otherwise H-covered Si(001)-2×1, reaction BH2* + H* → BH* + H2(g) (elimination from an adsorbed fragment; the group's H leaves with the other site's H) at the two atoms of one dimer (Si-BH2 and Si-H), 2.36 nm² cell / RPBE//r²SCAN+rVV10 (remark: not checked against measurements; the path's product lies well above the lowest) / reaction energy (to the separated products) 1.89 eV / reaction energy (to the adsorbed products, before desorption) 1.91 eV / desorption energy of the gaseous product -0.02 eV
initial complex formed by IrCl3 and Si2H6 en route to Ir(SiH3)Cl2 and SiH3Cl via gas-phase silylation, spin multiplicity 3 / ωB97X-D3(BJ) / net spin population on the first reactant's atoms 1.63
a free-standing (0001) film of 3 cation layers cut from wurtzite (P63mc) GaN, 2×2 cell, with 3 × (OH⁻ added on the positive face and H⁺ added on the negative face) per 35 Å² cell / r²SCAN+rVV10 (remark: not checked against measurements) / mean bond length of N bound to 3 cations (at the polarization's negative face) 1.88 Å / mean Bader charge of N bound to 3 cations (at the polarization's negative face) -1.60 e / mean bond length of NH bound to 3 cations (at the polarization's negative face) 1.96 Å / mean Bader charge of NH bound to 3 cations (at the polarization's negative face) -1.10 e
antipolar orthorhombic Pbca Hf0.5Zr0.5O2 with a silicon cation fraction of 6.25%, polar-phase (001) in-plane lattice, ε_∥ = 0%, this phase in its lowest-energy epitaxial orientation, single quasirandom Hf15Zr15Si2O64 supercell / r²SCAN+rVV10 (remark: not checked against measurements; the monoclinic phase is strongly distorted) / energy relative to the monoclinic film 49.9 meV per formula unit
the reaction HCOOH* + Cl* → HCOO* + HCl* on Mo(110) precovered with 5.3 Cl per nm², 1.12 nm² cell / rev-vdW-DF2 (remark: this method missed its lab check on clean surfaces' barriers; only an estimate, as no saddle converged) / energy of the transition state less that on the clean surface, both relative to the gas 0.73 eV
neutral Co atom interacting with a neutral Ta atom in vacuum, spin treatment: unrestricted, state: lowest found / scalar-relativistic r²SCAN / expectation value of S² (0.3 Å apart) 6.01 / expectation value of S² (0.35 Å apart) 6.01 / expectation value of S² (0.4 Å apart) 6.10 / expectation value of S² (0.45 Å apart) 6.03 / expectation value of S² (0.5 Å apart) 6.01 / expectation value of S² (0.6 Å apart) 6.00
SiF2(a) → SiF(a) + F(a) on the Ru(0001) facet / harmonic transition-state theory on r²SCAN+rVV10//rev-vdW-DF2 (remark: the same calculation in rev-vdW-DF2 missed its lab check on barriers) / log10 of the forward rate constant in s⁻¹ (200 °C) 1.6 / log10 of the forward rate constant in s⁻¹ (300 °C) 3.5 / log10 of the forward rate constant in s⁻¹ (400 °C) 4.9 / log10 of the backward rate constant in s⁻¹ (300 °C, per site at unit coverages) 8.0 / log10 of the reaction probability per collision from the gas (300 °C) 0.0
m-HfO2, interstitial ruthenium atom (Ru_i), defect charge +2, spin quantum number 1, point symmetry close to -1 (C_i) / PBEsol on HSE06 geometries (remark: the ground state is unsure) / net spin on all the Hf atoms 0.01 electrons / net spin on all the O atoms 0.50 electrons / net spin on all the Ru atoms 1.49 electrons